DFT results

reaction AlH(CH3)2* → AlH(CH3)* + CH3* on Al/Ni-terminated NiAl(110) precovered with 3.0 (EtCp) per nm², surface cell area 1.64 nm²; RPBE//rev-vdW-DF2 (remark: the saddle has no imaginary mode on a rigid slab; the clean surface's cell may differ in width); energy of the transition state less that on the clean surface, both relative to the gas 0.74 eV
S_Si + H near the HfO2/SiO2/Si0.75Ge0.25(001) interface, Si0.75Ge0.25 pseudomorphically strained to Si, distance into Si0.75Ge0.25 from interface 1: 2.5 Å (upper (001) face of Si0.75Ge0.25, SiO2 overlayer); DFT-r2SCAN (remark: one site in one model; not checked against measurements); binding energy (positive if bound) relative to interstitial H 6.6 Å into the Si0.75Ge0.25 (Fermi level at the CBM of Si0.75Ge0.25) 1.76 eV
As2Se3 (amorphous), one CO2 molecule, most stable site in a single supercell, center 2.96 Å from the nearest unperturbed host atom, shortest guest–host distance d(O–As) = 3.15 Å; r2SCAN on r2SCAN+rVV10 geometries (remark: not checked against measurements; a learned potential made the glass); solution energy (from the free gas, negative if bound) -0.13 eV
a-InGaO (In:Ga = 1:2), O atom (bonded to 1 In and 2 Ga at 1.85 to 2.26 Å), pristine, quenched model 3; DFT-r2SCAN (remark: such values missed their lab check; a learned potential made the glass); quadrupole coupling C_Q of ¹⁷O 6.01 MHz; field-gradient asymmetry η 0.24
a-InZnO (In:Zn = 2:1), O atom (neighbours Zn at 1.93 Å (which has 4 O), Zn at 2.07 Å (3 O), In at 2.16 Å (6 O), In at 2.41 Å (6 O); 3.54 Å from the defect) at an O vacancy (charge 0; the missing O was bonded to 1 In and 2 Zn; nearest metals Zn at 1.7 Å, In at 1.8 Å, Zn at 2.4 Å, In at 3.5 Å and In at 3.5 Å); r2SCAN with half a core hole (remark: such values missed their lab check; a learned potential made the glass; includes a lasting rearrangement of the glass); shift of the onset of the O K-edge absorption (relative to the same atom without the defect) 0.54 eV; shift of the centroid of the O K-edge absorption (relative to the same atom without the defect) 0.00 eV
a-InGaZnO4 terminated by OH at an areal density of 6.9 nm⁻², band of the Al-O stretch of O bonded to Al, Ga and In (mixed with the In-O stretch of O bonded to Al, Ga and In; the lower in wavenumber of 2 such; one mode per cell) at the reacting site after the step O-H* + O-AlMe2* → (O)2AlMe* + CH4 (earlier: AlMe3 monomer binds at O-H and loses Me as CH4), cell area 1.2 nm²; rev-vdW-DF2 (remark: one small patch, and a learned potential made the glass; the product may have lower forms); mean length of the stretching bonds 1.843 Å
alpha-alumina [R-3c], interstitial Rh (Rh_i), charge 0, spin 1/2, about C1 symmetry, nucleus: O with 3 Al at 1.82 to 1.93 Å and 1 Rh at 2.03 Å, 2.03 Å from the atom with the most spin; r2SCAN on HSE06 geometries (remark: in a test radical the isotropic part was over 25% off the all-electron value); isotropic ¹⁷O hyperfine coupling a -33.6 MHz; axial ¹⁷O hyperfine coupling b (A∥ = a + 2b) -11.0 MHz
the first transition state in the aqueous oxidation of the Si-Si bond of SiF2-Si on an edge of a ten-atom cage cut from silicon and capped with H, as on a (100) face (a cluster model of silicon) by H2SO5, 3 further explicit waters, etchant at 1 mol/L, its parts already together, multistep oxidation; at this point: Si-O forms and H transfer; ωB97M-V/SMD//B3LYP-D4; Si-Si Wiberg bond order (bond to the leaving group) 0.91; intrinsic atomic orbital charge on the central Si 1.16 e; intrinsic atomic orbital charge on the leaving Si -0.02 e; Si-O Wiberg bond order (forming bond) 0.36
Al(C2H5)2Cl(ads) on RuAl(110) with Al/Ru termination; detailed balance with unit sticking on r2SCAN+rVV10//rev-vdW-DF2 (remark: the same calculation in rev-vdW-DF2 missed its lab check on binding energies; some starts fell apart, so it may be short-lived; the slab's lower magnetic state isn't used); log10 of the desorption rate constant in s⁻¹ (200 °C) -9.8; log10 of the desorption rate constant in s⁻¹ (300 °C) -4.8; log10 of the desorption rate constant in s⁻¹ (400 °C) -1.3
bare Mo(110), Br atom (bonded to Ti, and to 3 Mo of the surface; one of 2 alike) of intact adsorbed TiBr4, coverage 0.89 per nm²; r2SCAN ΔSCF on r2SCAN+rVV10 geometries (remark: its lab check passed, but had no case like this; partly dissociated, with a bond stretched by over 18%; at best metastable, as a reacted form is lower); core-level Br 3d5/2 binding energy (from the Fermi level, calibrated to one measured line) 69.91 eV
beta-Ga2O3 [C2/m], K on Ga's site, on the Ga site with 6 O neighbours at a mean 2.00 Å, net spin 1 μB at charge -1 and 0 μB at charge -2; HISS (remark: one charge is never the lowest (negative U); the host also self-traps holes; such barriers missed their lab check, and real ones can be far lower); Marcus capture barrier (hole capture at charge -2) 0.13 eV
hydroxylated hexagonal La2O3(0001), with 10.0 OH per nm², reaction O-H* + HfCp(NMe2)3 → O-Hf(C5H5)(NMe2)2* + HNMe2 (first ligand exchange), 1.20 nm² supercell; transition-state theory on HSE06-D3(BJ)//r2SCAN+rVV10 (remark: r2SCAN+rVV10 missed its lab check on barriers); log10 of the rate constant of crossing the barrier in s⁻¹ (from the adsorbed state, 100 °C) 10.4; log10 of the rate constant of crossing the barrier in s⁻¹ (from the adsorbed state, 200 °C) 11.0; log10 of the rate constant of crossing the barrier in s⁻¹ (from the adsorbed state, 300 °C) 11.4; log10 of the rate constant of crossing the barrier in s⁻¹ (from the adsorbed state, 400 °C) 11.7
the gas-phase ligand exchange SiH2(CH3)(N(CH3)2) + SiH4 → SiH3N(CH3)2 + SiH3CH3; ωB97X-D3(BJ); Si-C distance (reacting bond in the first reactant) 1.87 Å; Si-C Mayer bond order (reacting bond in the first reactant) 1.10; Hirshfeld charge on the Si in the first reactant 0.36 e; Si-H distance (reacting bond in the second reactant) 1.48 Å; Si-H Mayer bond order (reacting bond in the second reactant) 0.96; Hirshfeld charge on the Si in the second reactant 0.29 e
Al2O3/Ge(001), Ge dangling bond (backed by three Ge) with added F (charge 0; 0.4 Å into the amorphous Al2O3 from the interface; nearest its centre are F at 0.9 Å, Ge at 0.9 Å and O at 2.1 Å) in a stack; PBEsol on HSE06 geometries (remark: atoms' shifts narrowly missed their lab check; one small model of the interface; the defect has rebonded away from its first site); initial-state Ge 2p binding-energy shift caused by the defect (one atom 3.2 Å from the defect's centre) 0.12 eV; initial-state O 1s binding-energy shift caused by the defect (one atom 3.3 Å from the defect's centre) -0.07 eV; initial-state Al 2p binding-energy shift caused by the defect (one atom 3.3 Å from the defect's centre) 0.28 eV; initial-state O 1s binding-energy shift caused by the defect (one atom 3.5 Å from the defect's centre) -0.04 eV; initial-state Ge 2p binding-energy shift caused by the defect (one atom 3.6 Å from the defect's centre) -0.17 eV; initial-state O 1s binding-energy shift caused by the defect (one atom 3.7 Å from the defect's centre, the lower in value of 2 sorts there) -0.11 eV
Ge(100)-(2×1), with one OH and one H on each dimer, and every OH on the same side of the row, C atom (in C2H5Zn; bonded to 2 H, C and Zn) of the adsorbed product of the step O-H* + ZnEt2 → O-ZnEt* + C2H6, coverage 0.78 per nm²; r2SCAN ΔSCF on r2SCAN+rVV10 geometries (remark: not checked against measurements; the product may have lower forms); core-level C 1s binding-energy shift (relative to C bonded to 2 H, C and Zn in gaseous ZnEt2) -1.03 eV; initial-state part of the C 1s shift (relative to C bonded to 2 H, C and Zn in gaseous ZnEt2) 0.33 eV; final-state (screening) part of the C 1s shift (relative to C bonded to 2 H, C and Zn in gaseous ZnEt2) -1.36 eV
substitutional Pd at the Mo site 1.5 Å below the Si-terminated Mo3Si(110) surface, off-site relaxation of Pd; BEEF-vdW on rescaled rev-vdW-DF2 geometries (remark: the same calculation in rev-vdW-DF2 missed its lab check on pure metals); substitution energy (Pd taken from solid Pd, Mo returned to solid Mo) 0.72 eV; segregation energy (from the like site 4.1 Å deep, negative if this site is favored) -0.62 eV
boron nitride (BN) [F-43m], C–vacancy complex (C_N–V_B), charge 0, spin 1, about C3v symmetry, nucleus: B with 4 N at 1.53 to 1.58 Å, 1.53 Å from the atom with the most spin, mean of 6 alike; DD-PBE0 on HSE06 geometries; isotropic ¹¹B hyperfine coupling a -7.51 MHz; axial ¹¹B hyperfine coupling b (A∥ = a + 2b) 1.44 MHz; net spin on the atom (in its Voronoi cell) -0.003 electrons
a-InZnO (In:Zn = 1:2), O atom (bonded to 1 In and 3 Zn; 3.48 Å from the defect) at an O vacancy holding one H (charge -1; as H on metal; the missing O was bonded to 4 Zn; nearest metals Zn at 1.7 Å, Zn at 1.7 Å, Zn at 1.9 Å, Zn at 2.3 Å and Zn at 3.2 Å); HSE06 on r2SCAN geometries (remark: such values missed their lab check; a learned potential made the glass; it may ionize in a larger cell; metals trap two of the electrons, and in HSE06 such forms are almost never as stable as charge +1); quadrupole coupling C_Q of ¹⁷O 4.96 MHz
a-In–Ga–Zn–O with cation ratio In:Ga:Zn = 3:2:1, In atom (bonded to 5 O; 2.64 Å from the defect) at interstitial H (charge -1; as a hydroxyl; nearest metals In at 2.6 Å, Ga at 2.6 Å, In at 2.6 Å, In at 2.6 Å and Ga at 2.9 Å); HSE06 on r2SCAN geometries (remark: such values missed their lab check, which had only other elements; a learned potential made the glass; it may ionize in a larger cell; metals trap two of the electrons, and in HSE06 such forms are almost never as stable as charge +1); quadrupole coupling C_Q of ¹¹⁵In 185 MHz
a-InGaO (In:Ga = 1:1), O atom (bonded to 2 In and 2 Ga; 3.87 Å from the defect) at interstitial H (charge +1; as a hydroxyl; nearest metals Ga at 2.4 Å, Ga at 2.4 Å, In at 2.8 Å, In at 2.9 Å and Ga at 3.0 Å); LAK on r2SCAN geometries (remark: such values missed their lab check; a learned potential made the glass; includes a lasting rearrangement of the glass); quadrupole coupling C_Q of ¹⁷O -1.86 MHz
α-cristobalite SiO2(101) with 4.9 single silanols per nm², C atom (in C6H19N3Sb; bonded to 3 H and N; C-N 1.48 Å; one of 2 alike) of reacted Sb(NMe2)3 (turned into C6H19N3Sb (with H from the slab, on O)), coverage 0.61 per nm²; PBEsol ΔSCF on r2SCAN+rVV10 geometries (remark: not checked against measurements; other products may be lower; less sure, as electrons probably drifted into a level that the hole pulls down); core-level C 1s binding-energy shift (relative to C bonded to 3 H and N in gaseous Sb(NMe2)3) 0.84 eV
HfO2 [Pca21], C on O's site, on the O site with 3 Hf neighbours at a mean 2.10 Å, net spin 1 μB at charge +1 and 0 μB at charge 0, in a metastable form at charge +1; HSE06 + one-dimensional multiphonon theory (remark: other routes probably dominate; depends on where the coupling is taken; such values missed their lab check badly, and real capture can be far faster); direct multiphonon capture cross-section at 300 K (electron capture at charge +1) 5.6e-23 cm²; direct multiphonon capture cross-section at 150 K (electron capture at charge +1) 4.6e-24 cm²; direct multiphonon capture cross-section at 450 K (electron capture at charge +1) 8.9e-22 cm²; direct multiphonon capture coefficient at 300 K (electron capture at charge +1) 4.7e-16 cm³/s; activation energy of the capture cross-section near 300 K (electron capture at charge +1) 0.15 eV
O vacancy near the Al2O3/As-terminated In0.5Ga0.5As(001) interface, 3.6 Å into the amorphous Al2O3 from interface 2, the lower As-terminated (001) face of In0.5Ga0.5As against Al2O3, at a site bonded to 3 Al; DFT-HSE06 (remark: one site in one model; one charge is only metastable; includes a wider rearrangement of the stack; a lower structure may be missing; this method missed its lab check); transition level above valence band of In0.5Ga0.5As (+2/+1) 1.71 eV; transition level below conduction band of In0.5Ga0.5As (+2/+1) -1.19 eV; transition level above valence band of amorphous Al2O3 (+2/+1) 5.43 eV; transition level below conduction band of amorphous Al2O3 (+2/+1) 0.01 eV
a-In–Ga–Zn–O with cation ratio In:Ga:Zn = 1:2:1, O atom (bonded to 3 Ga and 1 Zn at 1.89 to 2.15 Å), pristine, quenched model 7; HSE06 on r2SCAN geometries (remark: such values missed their lab check; a learned potential made the glass); quadrupole coupling C_Q of ¹⁷O 3.30 MHz